Within PET-MAD-S 1.6 (machine-learned potential), monoclinic ScGa<sub>2</sub>In<sub>3</sub>N<sub>6</sub> in Cm is found to have an energy of formation of -0.56 eV per atom.
A freestanding sheet of In<sub>2</sub>Te<sub>2</sub>S was studied in PBE, where its energy of formation equals -0.26 eV per atom.
Within rVV10, ScLuAl2Se6 in P21/c (remark: doubtful: it includes the strain energy of another functional's geometry) is found to have an energy of formation of -1.11 eV per atom.
Within r2SCAN, KAlSTe in Pmm2 is found to have an energy of formation of -1.02 eV per atom.
Within PBE, trigonal Au<sub>4</sub>AlGa<sub>3</sub>O<sub>8</sub> in P-3m1 is found to have an energy of formation of -1.34 eV per atom.
Within AM05, orthorhombic PbSnSbCl in Amm2 is found to have an energy of formation of -0.27 eV per atom.
zinc-blende CdSe was studied in PET-OMAD-S (machine-learned potential), where its energy of formation equals -0.57 eV per atom. Measurements on CdSe (hexagonal, P63mc) find a formation enthalpy of -144.8 kJ/mol (298 K).
Within MACE-MPA-0 (machine-learned potential), rhombohedral GaAl<sub>6</sub>P<sub>7</sub> in R3m is found to have an energy of formation of -0.60 eV per atom.
Within PET-OMAD-S (machine-learned potential), monoclinic Zr<sub>4</sub>SSe<sub>4</sub>Te<sub>3</sub> in Pm (remark: doubtful: it includes the strain energy of another functional's geometry) is found to have an energy of formation of -1.08 eV per atom.
rhombohedral KCrSe<sub>2</sub> in R-3m was studied in PBE, where its energy of formation equals -0.83 eV per atom.
Within PBE+D3(BJ), alpha-cristobalite SiO2 in P41212 (remark: doubtful: it includes the strain energy of another functional's geometry) is found to have an energy of formation of -2.78 eV per atom. In the lab, SiO2 (P41212) shows a formation enthalpy of -909.5 kJ/mol (α-cristobalite, 298 K).
paraelectric LiNbO<sub>3</sub> was studied in PW91, where its energy of formation equals -2.65 eV per atom. As measured, LiNbO3 (R3c) has a formation enthalpy of -1338 kJ/mol, or -2.774 eV/atom.
hexagonal NbN in P-62m was studied in LDA, where its energy of formation equals -1.52 eV per atom. As measured, NbN (phase not stated) has a formation enthalpy of -236.4 kJ/mol (298.15 K).
Within MACE-MPA-0 (machine-learned potential), rhombohedral ScGa<sub>2</sub>AlS<sub>6</sub> in R3 is found to have an energy of formation of -0.94 eV per atom.
Nb4AlN5 in C2/m was studied in PBE, where its energy of formation equals -0.99 eV per atom.
Within MACE-MPA-0 (machine-learned potential), tetragonal Hf<sub>2</sub>ZrTiSe<sub>8</sub> in P-42m is found to have an energy of formation of -1.00 eV per atom.
rhombohedral BaSr<sub>4</sub> in R-3m was studied in r2SCAN, where its energy of formation equals 0.01 eV per atom.
rhombohedral Li<sub>2</sub>CdMn<sub>3</sub>O<sub>8</sub> in R-3m was studied in PBE, where its energy of formation equals -1.74 eV per atom.
Within PET-OMat-S (machine-learned potential), hexagonal CuMoN<sub>2</sub> in P6<sub>3</sub>/mmc is found to have an energy of formation of 0.05 eV per atom.
Within PBEsol, trigonal MgCdZn<sub>4</sub>O<sub>6</sub> in P3m1 is found to have an energy of formation of -1.59 eV per atom.
Within r2SCAN, Ge3SnS2Te2 in P4/mmm is found to have an energy of formation of 0.01 eV per atom.
KGeI3 in Pm-3m was studied in PBEsol, where its energy of formation equals -0.94 eV per atom.
rhombohedral PbSiBi<sub>2</sub> in R3m was studied in LDA, where its energy of formation equals 0.37 eV per atom.
Within PBEsol, Mg4SSeTe2 in P1 is found to have an energy of formation of -1.04 eV per atom.